First-principles data

r2SCAN predicts that the (100) surface of MoCo2Pt in I-4m2 (3.7 Å film) has a surface energy per unit area of 2.7 J m⁻². r2SCAN predicts that a (110)-oriented surface of half-Heusler ZrRuSb (6.6 Å film) has a surface energy per unit area of 1.5 J m⁻². HSE06 gives a (10-10)-oriented surface of MgLaPd2Ge2 in P-3m1 (11.2 Å film) (remark: doubtful: it includes the strain energy of another functional's geometry) a surface energy per unit area of 1.4 J m⁻². PBEsol predicts that a (100)-oriented surface of LuZnSn2 in P4/nmm (8.5 Å film) has a surface energy per unit area of 1.0 J m⁻². PBEsol predicts that a (100)-oriented surface of Na2LiPSe4 in I-4 (7.1 Å film) has a surface energy per unit area of 0.2 J m⁻². HSE06 predicts that the (100) surface of YTe2 in P4/nmm (19.7 Å film) (remark: doubtful: it includes the strain energy of another functional's geometry) has a surface energy per unit area of 0.4 J m⁻². PET-OMat-S (machine-learned potential) predicts that a (110)-oriented surface of MoNi2Zn in P4/mmm (5.6 Å film) has a surface energy per unit area of 2.2 J m⁻². r2SCAN gives a (100)-oriented surface of Sc2In3GaN6 in C2/m (4.8 Å film) a surface energy per unit area of 2.2 J m⁻².